sodium silver lead chloride (Na2AgPbCl6) (space group R3) by r2SCAN+rVV10 → total magnetic moment per atom 0.0 Bohr magnetons per atom
intermetallic Sc2TiZn3 (space group P4/mmm) by r2SCAN → total magnetic moment per atom 0.0 Bohr magnetons per atom
CeSeS (space group Immm) by r2SCAN → total magnetic moment per atom 0.2 Bohr magnetons per atom
lithium lead copper fluoride (Li2PbCuF8) (space group Cmmm) by r2SCAN → total magnetic moment per atom 0.0 Bohr magnetons per atom